transition-state theory on HSE06-D3(BJ)//r²SCAN+rVV10 predicts that WCl5 adsorbed on a full inhibitor layer of acetic acid (bound by AcOH + OH* → C2H3O2* + H2O; 5.4 per nm²), less one molecule per cell, on amorphous Al₂O₃ with 7.2×10¹⁴ OH/cm² (1.11 nm² periodic slab model) (remark: not checked against measurements; one patch of a glass that a learned potential made; the reference layer relaxed to a lower form; the slab has a lower form; with estimated vibrations) has a molecular desorption activation energy from the local Arrhenius slope at 400 °C of 1.57 eV, a log10 of the molecular desorption rate constant in s⁻¹ at 250 °C of 2.9, a log10 of the molecular desorption rate constant in s⁻¹ at 400 °C of 6.3 and a log10 of the molecular desorption rate constant in s⁻¹ at 550 °C of 8.5.